ordered ScP$_{0.5}$Sb$_{0.5}$ (P4/mmm) by DFT-HSE06 (remark: without LO-TO splitting) -> maximum zone-center phonon frequency (no LO-TO splitting) 288 cm⁻¹
Bi₃AlGa₃As (Pm, monoclinic), on the lattice of Ga3AlSb3As by DFT-PBEsol (remark: without LO-TO splitting) -> maximum zone-center phonon frequency (no LO-TO splitting) 353 cm⁻¹